Calculated properties

Calculations on rhombohedral F12K2Mn3 (space group R-3m, rhombohedral) (transition: Curie) with r2SCAN+U fit to orders, Monte Carlo yield a Curie temperature by the fit to orders of 145 K.

Calculations on cubic IIrS (space group F-43m, cubic) with r2SCAN+D3 yield a volume of 25.3 Å³ per atom.

With r2SCAN+rVV10, we obtain for tetragonal Na2RbS4Sb (space group I-42m, tetragonal) a formation energy of -1.00 eV per atom.

Calculations on Lu2CuCoO6 (space group P21/c) with DFT (r2SCAN) yield a density of 9.22 g/cm³ and a cohesive energy of 5.86 eV/atom.

With hybrid DFT (HSE06), we obtain for monoclinic zirconium nitride iodide (space group P2_1/c, monoclinic) a calculated least direct gap of 2.50 eV.

With DFT-PBE, we obtain for monoclinic MnRb4Se3 (space group Cc, monoclinic) a formation energy of -0.88 eV per atom.

With hybrid DFT (HSE06), we obtain for tetragonal Br2CaClCs (space group I4/mmm, tetragonal) a calculated least direct gap of 6.03 eV.

Calculations on tetragonal Ag2CaF8 (space group I422, tetragonal) with DFT (r2SCAN) yield an energy to give off F2 of 1.68 eV per molecule and a mass that the first step gives off as F2 of 9.3 %.

With hybrid DFT (HSE06), we obtain for monoclinic B2Li3O6Sc (space group P2_1/c, monoclinic) a calculated band gap of 6.70 eV.

With DFT-PBE, we obtain for monoclinic LiO2V (space group Cm, monoclinic) a magnetic moment of 0.00 μB per atom.

With DFT-PBE, we obtain for monoclinic Cl3CrRb (space group C2/c, monoclinic) a largest atomic moment of 3.29 μB, a magnetisation of 0.00 T and a lead of parallel spins over the best other order of -56 meV per magnetic atom.

Calculations on tetragonal BiCoF6 (space group P4_2/mcm, tetragonal) (double counting: following, kelvin: 600) with PBEsol+DMFT at 600 K, paramagnetic yield a paramagnet's gap by DMFT of 3.5 eV, a paramagnet's largest lasting local moment along one axis by DMFT of 3.8 μB and a largest instantaneous local moment along one axis by DMFT of 3.83 μB.